Formula  Symmetry  System  Functional  Result
ordered In$_{0.25}$Al$_{0.75}$As$_{0.5}$Sb$_{0.5}$  Pm  -  LDA  volume 26.6 Å³/atom
ordered Hg$_{0.5}$Cd$_{0.5}$Se  R3m  -  HSE06  theoretical smallest direct gap 0.476 eV
CoPt2Ni2  I4mm  -  EAM (force field)  elastic constant C44 90.65 GPa; Poisson's ratio (Hill average) 0.371; longitudinal speed of sound in a polycrystal 4.235 km/s; transverse speed of sound in a polycrystal 1.915 km/s; elastic Debye temperature 278.9 K
PoAlGaO4  I-4m2  -  r²SCAN  density 4.632 g/cm³; mean distance to the nearest neighbour 1.862 Å; lattice constant a 7.099 Å; lattice constant c 5.260 Å; mean distance from the O site to its 2 nearest neighbours 1.815 Å
Co$_{2}$CaSi$_{2}$N  I4/mmm  -  HSE06  elastic constant C33 291.7 GPa; elastic constant C44 67.80 GPa; Poisson's ratio (Hill average) 0.346; longitudinal speed of sound in a polycrystal 6.960 km/s; transverse speed of sound in a polycrystal 3.378 km/s; elastic Debye temperature 476.0 K
Mo$_{4}$CoNb  Cmm2  (001) biaxial strain, ε = +2.4%  r²SCAN  density of states within about 0.2 eV of the Fermi level 0.738 states/eV per atom; energy relative to the unstrained cell 19.74 meV/atom; mean in-plane stress, positive in tension 8.240 GPa
Ru$_{3}$Ti$_{5}$  P4/mmm  -  PBEsol  theoretical band gap 0.00 eV
Cu$_{3}$HgPd$_{2}$  P4/mmm  -  HSE06  density of states within about 0.2 eV of the Fermi level 0.220 states/eV per atom